Calculations on Ir4BSi [C2/m] with MACE-MPA-0 (machine-learned potential) (remark: without LO-TO splitting) yield a highest Γ-point phonon frequency of 524 1/cm.
Calculations on La3Ga [P4/mmm] with GGA-PBEsol (remark: without LO-TO splitting) yield a highest Γ-point phonon frequency of 131 1/cm.
Calculations on Sc6S2OSe6 [Imm2] with SevenNet-0 (machine-learned potential) (remark: without LO-TO splitting) yield a highest Γ-point phonon frequency of 718 1/cm.
Calculations on Au4Ag2Sn3 [C2/m] with PET-OMAD-S (machine-learned potential) (remark: without LO-TO splitting) yield a highest Γ-point phonon frequency of 160 1/cm.
Calculations on PdPtAgZn [I4/mmm] with GGA-PBEsol (remark: without LO-TO splitting) yield a highest Γ-point phonon frequency of 223 1/cm.
With MACE-MPA-0 (machine-learned potential), we obtain for PtNi3Ge2Si2 [Pm] (remark: without LO-TO splitting) a highest Γ-point phonon frequency of 365 1/cm.
Calculations on Co3Pt2Cu [C2/m] with MACE-MPA-0 (machine-learned potential) (remark: without LO-TO splitting) yield a highest Γ-point phonon frequency of 223 1/cm.
Calculations on C10H4Br2N4S4 [P21/c] (at 3 gigapascals) with r2SCAN+D3(BJ) (remark: without LO-TO splitting) yield a highest Γ-point phonon frequency of 3265 1/cm.
Calculations on Au2InBi [Pmmm] with r2SCAN meta-GGA (remark: without LO-TO splitting) yield a highest Γ-point phonon frequency of 113 1/cm.
Calculations on InGa2AlSb4 [P-42m] with SOGGA11 (remark: without LO-TO splitting) yield a highest Γ-point phonon frequency of 307 1/cm.
With SevenNet-l3i5 (machine-learned potential), we obtain for Hg8S3O2SeTe2 [Pmm2] (remark: without LO-TO splitting) a highest Γ-point phonon frequency of 349 1/cm.
Calculations on Gd3In5O12 [Ia-3d] with PET-OMat-S (machine-learned potential) (remark: without LO-TO splitting) yield a highest Γ-point phonon frequency of 636 1/cm.